Simulation summary

Formula	Symmetry	System	Functional	Remark	Result
W	Pm-3n	interstitial Zn	optB86b-vdW on r²SCAN geometries	not checked against measurements	E_sol(Zn) vs. bulk Zn 6.53 eV
cubic tungsten mononitride	Pm-3m, No. 221	He_i center, ground-state configuration, He in 6-fold N coordination, gaseous He as reservoir	PBEsol on rescaled r²SCAN geometries	not checked against measurements	solution energy E_sol excluding zero-point energy 1.38 eV; solution energy including r2SCAN zero-point energy 1.51 eV
an extra Pd atom in amorphous Cu50Ta50	-	relaxed from the largest voids, mean over sites	DFT-r2SCAN	not checked against measurements; a learned potential made the glass	solution energy with bulk palladium as the reference state -0.16 eV; E_sol at the TS of the minimum-barrier hop (vs. bulk Pd) 1.21 eV
TaSi2	P6222	Zr on Si's site	RPBE on r²SCAN geometries	not checked against measurements	heat of solution of zirconium (references: bulk Zr and bulk Si) 1.91 eV